Task: estimate the HSE06 with r2SCAN's spin-orbit shift result for the In2Se3-tet/GeS vdW heterojunction.
Answer: calculated bandgap of GeS 2.38 eV and calculated bandgap of In2Se3-tet 1.50 eV